Computed values

VAu (space group P21/m), (100) surface, 10.9 Å film; GGA-PBEsol; D(E) averaged from about 0.2 eV below to about 0.2 eV above EF 0.832 states/eV per atom
tetragonal Sc₃Rh₂Al (110) surface (space group P4/mmm), film thickness 4.6 Å; r²SCAN (remark: doubtful); D(E) averaged from about 0.2 eV below to about 0.2 eV above EF 0.667 states/eV per atom
orthorhombic Pd₃CuZn (space group Cmcm); HSE (remark: doubtful); D(E) averaged from about 0.2 eV below to about 0.2 eV above EF 0.267 states/eV per atom
monoclinic HfTaNiSi₂ (010) surface (space group C2/m), film thickness 5.7 Å; HSE; D(E) averaged from about 0.2 eV below to about 0.2 eV above EF 0.608 states/eV per atom
NbNi3, (0001) film, about 13 Å thick, with Ti for the outermost Nb; GGA-PBEsol; D(E) averaged from about 0.2 eV below to about 0.2 eV above EF 0.452 states/eV per atom
orthorhombic nickel monosilicide (NiSi) (space group Pmmn); r²SCAN; D(E) averaged from about 0.2 eV below to about 0.2 eV above EF 0.255 states/eV per atom; average band velocity magnitude at EF 6.160 10⁵ m/s
hexagonal Pd₂AsTe (space group P6̄m2); r²SCAN; D(E) averaged from about 0.2 eV below to about 0.2 eV above EF 0.523 states/eV per atom
ScPtNiGa (space group P63mc), (10-10) surface, 14.4 Å film; r²SCAN; D(E) averaged from about 0.2 eV below to about 0.2 eV above EF 0.583 states/eV per atom
rhombohedral Nb₃WC₄ (space group R3̄m); HSE12; D(E) averaged from about 0.2 eV below to about 0.2 eV above EF 0.280 states/eV per atom
tetragonal LaZr₈ (001) surface (space group I4/mmm), film thickness 6.8 Å; r²SCAN; D(E) averaged from about 0.2 eV below to about 0.2 eV above EF 1.716 states/eV per atom
rhombohedral Ti₃CrN₄ (space group R3̄m); r²SCAN; D(E) averaged from about 0.2 eV below to about 0.2 eV above EF 0.340 states/eV per atom; spin polarisation in the vicinity of the Fermi level -16.68 %; isotropic shear modulus μ (Hill approximation) 196.4 GPa; Hill-averaged Young's modulus 479.5 GPa; elastic constant C11 553.5 GPa; elastic constant C12 157.0 GPa
Ta3V (space group Fm-3m); LDA; D(E) averaged from about 0.2 eV below to about 0.2 eV above EF 1.415 states/eV per atom; average band velocity magnitude at EF 5.018 10⁵ m/s
hexagonal RuPt (112̄0) surface (space group P6̄m2), film thickness 5.5 Å; WC; D(E) averaged from about 0.2 eV below to about 0.2 eV above EF 1.688 states/eV per atom
orthorhombic Hf₂TiIrO₈ (010) surface (space group Cmm2), film thickness 10.1 Å; HSE; D(E) averaged from about 0.2 eV below to about 0.2 eV above EF 0.134 states/eV per atom; spin polarisation in the vicinity of the Fermi level -100 %; maximum local spin moment 0.725 μ_B
CoAu2Zn5 (space group I4/mmm), (100) surface, 3.9 Å film; r²SCAN+rVV10; D(E) averaged from about 0.2 eV below to about 0.2 eV above EF 0.378 states/eV per atom
hexagonal Hf₂CSb (112̄0) surface (space group P6₃/mmc), film thickness 5.1 Å; HSE; D(E) averaged from about 0.2 eV below to about 0.2 eV above EF 0.338 states/eV per atom
orthorhombic MoNiB₂ (001) surface (space group Pnma), film thickness 4.5 Å; HSE; D(E) averaged from about 0.2 eV below to about 0.2 eV above EF 0.333 states/eV per atom
monoclinic TaSn₂S₄Se₂ (space group C2/m); OFR2; D(E) averaged from about 0.2 eV below to about 0.2 eV above EF 0.214 states/eV per atom
Pd₄Au₅, (100) slab, film thickness ~8 Å, {110}-oriented with respect to the parent cubic axes, Cu in place of the outermost Au; HSE12s+SOC; D(E) averaged from about 0.2 eV below to about 0.2 eV above EF 0.362 states/eV per atom
AuIn2SnBi (space group P3m1), (11-20) surface, 9.0 Å film; r²SCAN+SOC (remark: doubtful); D(E) averaged from about 0.2 eV below to about 0.2 eV above EF 0.362 states/eV per atom
CaPtGa (space group P-6m2), (11-20) surface, 8.6 Å film; r²SCAN; D(E) averaged from about 0.2 eV below to about 0.2 eV above EF 0.531 states/eV per atom
orthorhombic NbNi₄ (100) surface (space group Imma), film thickness 7.6 Å; GGA-PBEsol; D(E) averaged from about 0.2 eV below to about 0.2 eV above EF 1.014 states/eV per atom
rhombohedral CaPtAl₂ (112̄0) surface (space group R3m), film thickness 6.5 Å; HSE; D(E) averaged from about 0.2 eV below to about 0.2 eV above EF 0.499 states/eV per atom
Ag₄Cu, (0001) slab, film thickness ~11 Å, {111}-oriented with respect to the parent cubic axes, Pd in place of the outermost Ag; HISS; D(E) averaged from about 0.2 eV below to about 0.2 eV above EF 0.352 states/eV per atom
cubic MgLaAgIn (110) surface (space group F4̄3m), film thickness 12.9 Å; optB86b-vdW; D(E) averaged from about 0.2 eV below to about 0.2 eV above EF 0.589 states/eV per atom
tetragonal Fe₂Ge (space group I4/mmm); HSE; D(E) averaged from about 0.2 eV below to about 0.2 eV above EF 0.309 states/eV per atom; spin polarisation in the vicinity of the Fermi level -24.60 %; maximum local spin moment 3.013 μ_B
orthorhombic Nb₆Mo₅Mn (001) surface (space group Immm), film thickness 6.7 Å; WC; D(E) averaged from about 0.2 eV below to about 0.2 eV above EF 1.326 states/eV per atom
orthorhombic MgRh₂Si (001) surface (space group Cmcm), film thickness 10.5 Å; r²SCAN; D(E) averaged from about 0.2 eV below to about 0.2 eV above EF 0.413 states/eV per atom
tetragonal Ta₅VMo₄ (110) surface (space group P4/mmm), film thickness 4.5 Å; WC (remark: doubtful); D(E) averaged from about 0.2 eV below to about 0.2 eV above EF 1.302 states/eV per atom
NbVMo3 (space group Cmcm), (001) surface, 6.6 Å film; r²SCAN+D3(BJ)-ATM; D(E) averaged from about 0.2 eV below to about 0.2 eV above EF 1.024 states/eV per atom
rhombohedral AuCrTe₂ (112̄0) surface (space group R3̄m), film thickness 3.9 Å; AM05; D(E) averaged from about 0.2 eV below to about 0.2 eV above EF 0.435 states/eV per atom; spin polarisation in the vicinity of the Fermi level 100 %; maximum local spin moment 3.274 μ_B
tetragonal La₃ScZn₄ (110) surface (space group P4/mmm), film thickness 4.9 Å; r²SCAN; D(E) averaged from about 0.2 eV below to about 0.2 eV above EF 1.036 states/eV per atom